Computed values

hafnium zirconium oxide HfZrO4 in Pc, tantalum-on-hafnium substitution, polar orthorhombic phase, Hf and Zr in alternate (001) planes, charge -2, spin 1/2, about C1 symmetry, nucleus: O with 1 Ta at 2.14 Å, 2 Zr at 2.19 to 2.23 Å and 1 Hf at 2.24 Å, 2.14 Å from the atom with the most spin
functional: DD-PBE0 on HSE06 geometries
remark: this charge is never the stable one
isotropic ¹⁷O HFCC: 1.02 MHz
¹⁷O anisotropic HFCC A_aniso (A∥ = A_iso + 2A_aniso): -3.02 MHz
nuclear quadrupole coupling constant of ¹⁷O: 1.74 MHz
Voronoi spin population of the atom: 0.029 electrons